With DFT-r2SCAN, we obtain for Ca2Cu2ZrS5 [C2/m] a hole effective mass along b of 0.47 m0, a hole effective mass at 2° from the c axis of 1.3 m0 and a m<sub>h</sub>* (2° from a*) of 2.8 m0.
Calculations on orthorhombic Al<sub>4</sub>CaIr [Pmma] with DFT-r2SCAN (remark: metallic, and in good metals electrons carry most of the heat) yield a bulk/shear modulus ratio of 1.53, a longitudinal wave velocity of 5.71 km/s, a shear-wave speed c<sub>s</sub> of 3.37 km/s, an average elastic wave velocity v<sub>m</sub> of 3.74 km/s, a Debye temperature (Θ<sub>D</sub>) of 420 K and a κ<sub>L</sub>,min of 0.99 W m-1 K-1.
Calculations on tetragonal Br<sub>4</sub>HgLi<sub>2</sub> [I-4] with r2SCAN+rVV10 yield a hole effective mass in the ab plane of 1.6 m0 and a hole eff. mass (c direction) of 1.8 m0.
With r2SCAN+U+rVV10, we obtain for LiMnI3 [C2/m] a main component V<sub>zz</sub> of the EFG tensor at Li of 0.058 ×10²¹ V/m², a Li-site field-gradient asymmetry parameter of 0.11, an absolute value of the nuclear quadrupole coupling constant of lithium of 0.056 MHz, a highest-frequency Li NQR line of 0.028 MHz, a main component V<sub>zz</sub> of the EFG tensor at Mn of -1.06 ×10²¹ V/m² and a Mn-site field-gradient asymmetry parameter of 0.14.
With DFT-r2SCAN, we obtain for tetragonal LiPd<sub>2</sub>Tl [I4/mmm] a calculated fundamental gap including spin–orbit effects of 0.00 eV.
Calculations on orthorhombic BrS<sub>2</sub>Ta [Cmcm] with r2SCAN+rVV10 yield a calculated E<sub>g</sub> of 0.6 eV.
With DFT-r2SCAN, we obtain for orthorhombic CuPuS<sub>3</sub>Sr [Cmcm] a μ<sub>0M</sub> of 0.43 T.
With DFT-r2SCAN, we obtain for tetragonal Ir<sub>3</sub>Pu<sub>5</sub> [I4/mcm] an average interband dielectric loss factor ε″ over the 800–2500 nm band of 52.
With r2SCAN+rVV10, we obtain for BaGa2GeSe6 [P1] a main component V<sub>zz</sub> of the EFG tensor at Ba of 1.27 ×10²¹ V/m², a Ba-site field-gradient asymmetry parameter of 0.78, an absolute value of the nuclear quadrupole coupling constant of barium of 7.23 MHz, a highest-frequency Ba NQR line of 3.97 MHz, a main component V<sub>zz</sub> of the EFG tensor at Ge of 1.03 ×10²¹ V/m² and a Ge-site field-gradient asymmetry parameter of 0.54.
With r2SCAN shifted to the HSE06 gap, we obtain for beta-cadmium metaphosphate a long-wavelength limit of the optical refractive index n<sub>∞</sub> of 1.63, an ε<sub>inf</sub> of 2.65, a real part of the complex refractive index at 589 nm of 1.64, an optical anisotropy Δn in the long-wavelength limit of 0.017, a birefringence at 589 nm of 0.018 and an Abbe number V<sub>d</sub> of 70.
With DFT-r2SCAN, we obtain for Ti5MoIn2 [I4/mmm] a main component V<sub>zz</sub> of the EFG tensor at Mo of 9.48 ×10²¹ V/m², a Mo-site field-gradient asymmetry parameter of 0.01, an absolute value of the nuclear quadrupole coupling constant of molybdenum of 5.04 MHz, a highest-frequency Mo NQR line of 1.51 MHz, a main component V<sub>zz</sub> of the EFG tensor at In of -8.16 ×10²¹ V/m² and an In-site field-gradient asymmetry parameter of 0.02.
Calculations on triclinic Br<sub>2</sub>F<sub>8</sub>Ni [P-1] with r2SCAN+rVV10 shifted to the HSE06 gap yield a n(589 nm) nearly ⊥ ab of 1.44, a refractive index at 589 nm nearly normal to the ac plane of 1.80 and a refractive index for 589 nm light polarised at an angle of 9° to the a-axis of 1.92.
Calculations on tetragonal GaMoNi<sub>2</sub> [P4/mmm] with DFT-r2SCAN yield a K<sub>0</sub> of 217 GPa.
Calculations on Y2Ni3CuGe4 [P-4m2] with DFT-r2SCAN yield a ⟨q<sub>Bader</sub>⟩(Y) of 1.74 e, a ⟨q<sub>Bader</sub>⟩(Ni) of -0.55 e, a ⟨q<sub>Bader</sub>⟩(Cu) of -0.23 e and a ⟨q<sub>Bader</sub>⟩(Ge) of -0.40 e.
Calculations on orthorhombic La<sub>3</sub>Ni<sub>4</sub>P<sub>4</sub> [Immm] with DFT-r2SCAN yield a partial DOS of La 5d states at E<sub>F</sub> per eV and La atom of 0.50, a partial DOS of La 4f states at E<sub>F</sub> per eV and La atom of 0.055, a partial DOS of Ni 3d states at E<sub>F</sub> per eV and Ni atom of 0.50 and a partial DOS of P 3p states at E<sub>F</sub> per eV and P atom of 0.20.
With r2SCAN+U shifted to the HSE06 gap, we obtain for orthorhombic BaLiMnO<sub>3</sub> [Cmcm] a threshold energy for direct absorption of 1 per micrometer of 3.95 eV, a calculated energy difference ΔE (absorption onset minus band gap) of 0.81 eV, a threshold energy for direct absorption of 10 per micrometer of 4.12 eV, a coefficient of direct absorption for 589 nm light of 0.00 per μm and a limiting efficiency of a 0.5-micrometre-thick solar cell based on the direct absorption spectrum of 0.3 %.
With r2SCAN shifted to the HSE06 gap+SOC, we obtain for orthorhombic AgCl<sub>4</sub>NaPb [Imma] a long-wavelength limit of the optical refractive index n<sub>∞</sub> of 1.90, an ε<sub>inf</sub> of 3.61, a real part of the complex refractive index at 589 nm of 1.96, an optical anisotropy Δn in the long-wavelength limit of 0.041, a birefringence at 589 nm of 0.042 and an Abbe number V<sub>d</sub> of 20.
With DFT-r2SCAN, we obtain for orthorhombic Ge<sub>2</sub>Ni<sub>4</sub>Si<sub>2</sub>Zr<sub>3</sub> [Immm] a calculated E<sub>g</sub> of 0.0 eV.
Calculations on hexagonal B<sub>2</sub>BaLaPd<sub>8</sub> [P6/mmm] with DFT-r2SCAN (remark: metallic, and in good metals electrons carry most of the heat) yield a bulk/shear modulus ratio of 2.50, a longitudinal wave velocity of 4.52 km/s, a shear-wave speed c<sub>s</sub> of 2.31 km/s, an average elastic wave velocity v<sub>m</sub> of 2.59 km/s, a Debye temperature (Θ<sub>D</sub>) of 300 K and a κ<sub>L</sub>,min of 0.77 W m-1 K-1.
Calculations on C15H10CsNO4 [P21] with r2SCAN+rVV10 yield a second-order elastic constant C<sub>44</sub> of 1.9 GPa, a second-order elastic constant C<sub>55</sub> of 11.7 GPa, a second-order elastic constant C<sub>66</sub> of 4.7 GPa, a second-order elastic constant C<sub>15</sub> of 2.3 GPa, a second-order elastic constant C<sub>25</sub> of 0.1 GPa and a second-order elastic constant C<sub>35</sub> of 4.9 GPa.
With DFT-r2SCAN, we obtain for Ca2Pd2AgIn5 [P4/mbm] a Re(ε) at 633 nm of -14 and an ε<sub>2</sub> at 633 nm of 15.
With DFT-r2SCAN, we obtain for cubic CoCrSiV [F-43m] a calculated E<sub>g</sub> of 0.0 eV.
Calculations on PrPdSi [P21/c] with DFT-r2SCAN yield a formation enthalpy of -1.0 eV/atom.
Calculations on triclinic C<sub>9</sub>H<sub>7</sub>ClN<sub>2</sub> [P-1] with r2SCAN+rVV10 shifted to the HSE06 gap yield a long-wavelength limit of the optical refractive index n<sub>∞</sub> of 1.90, an ε<sub>inf</sub> of 3.62, a real part of the complex refractive index at 589 nm of 1.98, an optical anisotropy Δn in the long-wavelength limit of 0.672, a birefringence at 589 nm of 0.799 and an Abbe number V<sub>d</sub> of 14.